1. La2ThN3(01-12) surface [#164]: DFT-PBE surface energy 0.7 J/m2
2. ThNH(1 1 1) surface [#216]: r2SCAN+rVV10 (remark: may be polar) surface energy 1.7 J/m2
3. RaYPt2(0 0 1) surface [#59]: DFT-r2SCAN surface energy 0.2 J/m2
4. Cs3Cu8Se6(0 0 1) surface [#12]: DFT-PBE (remark: perhaps lowered by a distortion) surface energy 0.2 J/m2
5. LaIrSi2(0 0 1) surface [#63]: DFT-r2SCAN surface energy 1.3 J/m2
6. TiCuSn(10-13) surface [#186]: DFT-r2SCAN surface energy 1.4 J/m2
7. L12 PtCu3(2 2 1) surface: r2SCAN+rVV10 surface energy 2.2 J/m2
8. PtAg2(01-11) surface [#164]: DFT-r2SCAN surface energy 1.1 J/m2
9. LiPtAl2(1 1 1) surface [#225], same orientation, cut at a different position: DFT-r2SCAN surface energy 1.3 J/m2
10. LaPt2B(11-21) surface [#180]: r2SCAN+rVV10 surface energy 1.6 J/m2
11. Hf2ReAu(1 1 1) surface [#225]: r2SCAN+rVV10 surface energy 2.3 J/m2
12. Hf2ReOs(3 1 1) surface [#225]: DFT-r2SCAN surface energy 2.8 J/m2
13. KLiPt(0 0 1) surface [#129]: r2SCAN+rVV10 surface energy 0.3 J/m2
14. CsTa3Se6 [P-31m], (0001) surface, another cut: DFT-PBE (remark: perhaps lowered by a distortion) surface energy 0.2 J/m2
15. Ra2CuO2I(0001) surface [#166]: r2SCAN+rVV10 (remark: may be polar) surface energy 1.1 J/m2
16. breithauptite (NiSb), (20-21) surface, different cut, spin-unpolarized: DFT-PBE surface energy 0.9 J/m2
17. Sr2ThC6(1 0 0) surface [#15]: r2SCAN+rVV10 surface energy 0.8 J/m2
18. PbTi2SnO6(1 0 -1) surface [#12]: r2SCAN+rVV10 surface energy 0.4 J/m2
19. Ta2Se [P4/nmm], (001) surface: DFT-PBE surface energy 0.0 J/m2
20. WOSe3(0 0 1) surface [#15]: r2SCAN+rVV10 surface energy 0.3 J/m2
21. CsCu2S2(1 0 1) surface [#139]: DFT-PBE surface energy 0.2 J/m2
22. D022 TaAl3(1 1 2) surface: r2SCAN+rVV10 surface energy 2.0 J/m2
23. L21 Ni2TaGa(1 1 1) surface, spin-restricted: DFT-r2SCAN surface energy 2.1 J/m2
24. IrZn(1 1 0) surface [#221]: DFT-r2SCAN surface energy 2.0 J/m2
25. AcPtSi(1 0 1) surface [#109]: DFT-r2SCAN surface energy 1.2 J/m2
26. BaGaGeH(01-11) surface [#156]: r2SCAN+rVV10 (remark: may be polar) surface energy 1.0 J/m2
27. CsTlF2 [P21/m], (100) surface: r2SCAN+rVV10 surface energy 0.3 J/m2
28. In3SnI5(10-11) surface [#164]: r2SCAN+rVV10 surface energy 0.1 J/m2
29. Mg2NbGa2B4(0001) surface [#164]: DFT-r2SCAN surface energy 1.0 J/m2
30. BaIr2Ga2(1 0 2) surface [#129]: DFT-PBE surface energy 0.9 J/m2
31. Pd5GaP(1 1 3) surface [#123]: DFT-r2SCAN surface energy 1.5 J/m2
32. Ba2ScSbO6(3 1 1) surface [#225]: DFT-r2SCAN surface energy 1.5 J/m2